Calculated properties

CdBi2S4 [R-3m] | r²SCAN+rVV10 | cell volume per atom 24.4 A^3/atom
C3Se8 [P-1], at 0.5 GPa | r²SCAN+D3(BJ) | cell volume per atom 23.0 A^3/atom
WCu4 [R-3m] | PET-OMat-S (machine-learned potential) | cell volume per atom 13.0 A^3/atom
HgZnSSe [P63mc] | WC | cell volume per atom 23.9 A^3/atom
Hf3Zr3GeSi2 [P-62m] | r2SCAN meta-GGA | cell volume per atom 19.6 A^3/atom
SbTeO [#139] | TM | cell volume per atom 21.6 A^3/atom
In2Ga3N5 [R3m], -0.5% uniaxial strain along [11-20] | DFT (PBEsol) | cell volume per atom 13.0 A^3/atom
PbGe3SSe3 [#8], [010] axis strained uniaxially by -0.75% | vdW-DF2 | cell volume per atom 28.7 A^3/atom